DFT results

polar orthorhombic (Pca21) ZrO2 with Zn on 3.12% of the cation sites and compensating vacancies on 1.56% of the O sites, (001) film at -2% biaxial strain, one quasi-random Zr31ZnO63 cell, lowest unconstrained path found for polarization reversal in 32 formula units
functional: HSE06 on r²SCAN+rVV10 geometries
remark: not checked against measurements; the path passes a structure below both polar states
barrier height for polarization switching: 29.9 meV per formula unit

anatase TiO2(101), fluorinated, with 5.2 terminal F and 5.2 bridging F nm⁻², etch step *TiF + HF(g) → *TiF-F + H (on 1 O), where F is shared with Ti (HF splitting its H-F bond), at a site with one Ti that starts bonded to O at 1.86, O at 1.93, O at 1.93, O at 1.96, O at 2.00 and F at 1.98 Å, 1.16 nm² cell
functional: transition-state theory on RPBE//r²SCAN+rVV10
remark: not checked against measurements
log10 of the elementary-step rate per free surface site in s⁻¹ from the gas at p = 1 Torr and T = 25 °C: -33.3
log10 of the elementary-step rate per free surface site in s⁻¹ from the gas at p = 1 Torr and T = 250 °C: -18.0
log10 of the elementary-step rate per free surface site in s⁻¹ from the gas at p = 1 Torr and T = 600 °C: -9.9

cubic Y2O3 (#206), Al substituting for Y (Al_Y), charge state +1, total spin 1/2, Y site with CN = 6 (avg. Y–O 2.28 Å), point group ≈ C1
functional: r²SCAN on HSE06 geometries
total spin population on the Al atoms: -0.01 electrons
total spin population on the O atoms: 1.04 electrons
total spin population on the Y atoms: -0.03 electrons

unsupported 6-cation-layer Hf0.5Zr0.5O2 (100) slab cleaved from the antipolar Pbca phase, orientation referred to a 10.0 Å × 5.2 Å × 5.1 Å cell, cation planes alternately Hf and Zr, peroxide formed by adding 1 O per 27 Å² to each face
functional: HSE06 on r²SCAN+rVV10 geometries
remark: not checked against measurements; the bare film is only metastable
E_ads per O bound as peroxide (vs. bare film + O2, negative if favorable): 0.259 eV
IP − IP_bare (each from the bulk valence band edge and averaged over both faces): 0.01 eV

interstitial Fe in amorphous Si3N4, EF − E_VBM = Eg/2
functional: r²SCAN
remark: not checked against measurements; a learned potential made the glass; the guest binds to a flaw of the glass in some cells; charge or spin leaves the guest in some cells; an electronic state is unsure
most stable charge state: 0.00 e

bare monoclinic-phase HfO2 (001) substrate, surface Hf atom (bonded to 5 O, and to F and C of the adsorbate; 1.4 Å below the adsorbate-free surface's top heavy atom) beside reacted hexafluorobutadiene (split into C4F4 (on Hf and O) and 2 × F (on Hf)), θ = 0.95 nm⁻²
functional: r²SCAN+rVV10
remark: the surface is metastable, as it has a lower form; other products may be lower
min. Hf-O bond distance: 2.04 Å
longest Hf–O bond length: 2.43 Å
distance from surface Hf to the bonded F atom of the adsorbate: 2.11 Å
distance from surface Hf to the bonded C atom of the adsorbate: 2.34 Å

3C-SiC (#216), vacancy–P defect pair (V_C–P_Si), 3C polytype, charge +2, spin 1/2, about C3v symmetry, nucleus: P with 3 C at 1.82 Å, part of the defect and with the most spin
functional: DD-PBE0 on HSE06 geometries
remark: the isotropic part lacks core polarization
isotropic component of the phosphorus-31 hyperfine tensor: 980 MHz
³¹P anisotropic hyperfine coupling constant b (A∥ = a + 2b): 137 MHz

clean Cu2O(111), I atom (bonded to Cu of the surface) of reacted SiH2I2 (split into H2ISi (on Cu and O) and I (on Cu)), θ = 0.81 nm⁻²
functional: PBEsol ΔSCF on r²SCAN+rVV10 geometries
remark: its lab check passed, but had no case like this; another termination may be more stable; the surface is metastable, as it has a lower form; includes a rearrangement of the slab; other products may be lower
I 3d5/2 binding energy (referenced to the vacuum level of the adsorbate-free surface, calibrated to one measured line): 624.43 eV

2×1-reconstructed Si(100) surface with each dimer atom capped by a single hydrogen atom, reaction Si-H* + PCl3 → Si-PCl2* + HCl (ligand exchange on a hydrogen-ended surface), 1.18 nm² surface cell
functional: HSE06-D3(BJ)//r²SCAN+rVV10
remark: not checked against measurements; a lower path may exist
activation energy Ea measured from the adsorbed state: 1.97 eV
ΔE‡ relative to separated reactants: 1.53 eV
reverse activation energy relative to the adsorbed products: 2.06 eV
effective activation barrier E_eff (maximum height of any state above any preceding state, desorption included): 1.97 eV

tetragonal (P42/nmc) Hf0.5Zr0.5O2 with Mg on 6.25% of the cation sites and compensating vacancies on 3.12% of the O sites, clamped to the polar phase's (001) plane at +2% biaxial strain, in its own lowest orientation, one quasi-random Hf15Zr15Mg2O62 cell
functional: r²SCAN+rVV10
remark: this method missed its lab check; the tetragonal cell is distorted, and is tetragonal only on average
energy referenced to the polar Pca21 film: 16.5 meV per formula unit

the aqueous cleavage of the Si-H bond of Si(SiH3)3-H (a cluster model of silicon) by HF, 4 further explicit waters, etchant at 1 mol/L, associative path
functional: PBE0-D3(BJ)/SMD//B3LYP-D4
remark: this method missed its lab check
maximum Gibbs energy rise from the reactants or any minimum to a later transition state at 25 °C: 89.0 kJ/mol
log10 of the per-bond transition state theory rate in s⁻¹ at 25 °C in 1 M etchant: -2.8

monoclinic ZrO2 (P21/c), Fe on Zr's site, net spin 4 μB at charge 0 and 5 μB at charge -1
functional: r²SCAN
remark: the spin is unsure; this method missed its lab check
(0/−) thermodynamic transition level above the valence band edge: 0.69 eV
(0/−) thermodynamic transition level below the conduction band edge: 3.47 eV